DFT results

compound, symmetry, system, theory, remark, result, expt.
monoclinic GeTi2O6, "C2, monoclinic", -, DFT (PBE), doubtful, mean electron mass 1.81 m_e, -
tetragonal NiMgH2, "P4/mmm, tetragonal", +2% (001) biaxial strain, PET-OMAD-S (machine-learned potential), -, volume 8 Å³/atom, -
monoclinic ZrHf2Se4Te2, "C2/m, monoclinic", +2.4% (100) biaxial strain, PBE+D3(BJ), doubtful, density of states within about 0.2 eV of the Fermi level 0.132 states/eV per atom, -
rhombohedral Ti4CN3, "R-3m, rhombohedral", "(0001)-plane biaxial strain: -4.5%, cell clamped out of plane", DFT (PBE), -, theoretical band gap 0.0 eV, -
trigonal GaB5P3As3, "P3m1, trigonal", "ε_[0001] = +1.5%, uniaxial", PET-OMAD-S (machine-learned potential), -, volume 14 Å³/atom, -
NiO, R-3m, -1% uniaxial strain along [11-20], DFT (PBEsol), -, lattice constant a 2.922 Å; lattice constant c 7.123 Å; density 7.111 g/cm³; mean distance to the nearest neighbour 2.056 Å; shortest distance from Ni to its first shell of neighbours 2.056 Å; longest distance from Ni to its first shell of neighbours 2.063 Å, "unstrained NiO (NaCl type, rhombohedrally distorted, R-3m): a = 4.18 Å; unstrained NiO (trigonal, R-3m): density = 6.79 g/cm³ (296 K, X-ray density)"
cubic AuMn, "Pm-3m, cubic", "ε_[001] = +1%, uniaxial", DFT (r2SCAN), -, density of states within about 0.4 eV of the Fermi level 0.376 states/eV per atom; largest spin moment on one atom 4.159 μB, "unstrained AuMn (phase not stated): ordered moment = 4.6 μB (for Mn, neutron diffraction)"
orthorhombic ZrZnN2, "Ima2, orthorhombic", keeping the SnZrN2 lattice, DFT (PBE), -, mean electron mass 0.69 m_e, -
hexagonal PtSSe, "P-6m2, hexagonal", keeping the MoSSe lattice, WC, -, density of states within about 0.2 eV of the Fermi level 0.729 states/eV per atom, -
cubic HfO2, -, -, DFT (PBEsol), -, energy of formation -3.6 eV/atom, HfO2 (phase not stated): formation enthalpy = -1113.7 kJ/mol
trigonal BiLiS2, "P3m1, trigonal", at p = 6 GPa, DFT (PBEsol), -, volume 23 Å³/atom, -
monoclinic InCu2ScO4, "C2/m, monoclinic", +3% (010) biaxial strain, PBE0, -, theoretical band gap 3.0 eV, -